Computed values

formula & case & theory & remark & E$_{TS}$ − E$_{min}$ for diffusion (TS: highest point of the easiest path through the glass, min: lowest-energy site) [eV] \\
\hline
SiOₓ glass (x = 1.75, simulated as Si$_{40}$O$_{70}$) & one He atom, at one cell's bottleneck, in a ring of 7 Si and 7 O atoms, centred 2.07 Å from the nearest atom of the undisturbed glass, closest contact He to O 2.28 Å & PBE0-D3(BJ) on r2SCAN+rVV10 geometries & not checked against measurements; the glass is a bond-switching model; a structure isn't fully relaxed & 0.43 \\